Hg1 S3 Zn2 (Pmm2), neutral sulfur monovacancy (V_S) (site 3 of 4), 48-atom cell, μi = μi(pure element); HSE (remark: doubtful: it includes the strain energy of another functional's geometry); formation enthalpy: 1.93 eV
Ag5 Pd6 Sn1 (P2/m), neutral tin-on-silver antisite (Sn_Ag) (next to 2 Ag, 8 Pd and 2 Sn), 24-atom cell, μi = μi(pure element); HSE (remark: doubtful: it includes the strain energy of another functional's geometry); formation enthalpy: -1.35 eV
Rh3 Sr2 Zn1 (R-3m), neutral zinc monovacancy (V_Zn), 24-atom cell, μi = μi(pure element); r²SCAN; formation enthalpy: 2.27 eV
Al1 La2 Pd3 Zn4 (P-4m2), neutral palladium monovacancy (V_Pd) (5-fold site), 30-atom cell, μi = μi(pure element); PET-OMat-S (machine-learned potential); formation enthalpy: 1.59 eV